First-principles data

Q: What does PET-OMat-S (machine-learned potential) give for tetragonal Cu4Co3(1 0 0) [#107] (3.7 Å film)?
A: The surface energy γ is 2.0 J m⁻².

Q: What does TASK give for the (10-10) surface of rhombohedral AgAlSe2 (silver aluminum selenide) [#166] (5.4 Å film)?
A: The work function Φ is 5.0 eV.

Task: estimate the MS0 result for Zr2FePtSbAs [Cc] (remark: doubtful: it includes the strain energy of another functional's geometry).
Answer: mixing enthalpy with respect to I-42d Zr2FePtSb2 and I-42d Zr2FePtAs2 20.38 meV per atom

Task: estimate the r²SCAN+rVV10 result for a free-standing 2D crystal of monoclinic ReTl2Br6 [#12] (2 layers) (remark: not the ground state).
Answer: CBM depth below vacuum 4.7 eV